Computed values

At the r2SCAN+D3(BJ) level, C2H6Zn [#14] shows a lowest optical-branch frequency at the BZ center (negative for an imaginary mode) of 50.35 cm⁻¹.
According to DFT-PBEsol, Ir2NiCuAl2 [#99] (-3.6% uniaxial strain along [110]) has an electronic density of states near the Fermi level (within about 0.4 eV) of 0.562 states/eV per atom, a strain-induced change in total energy of 15.80 meV/atom and a uniaxial stress (+ tensile, − compressive) of -10.62 GPa.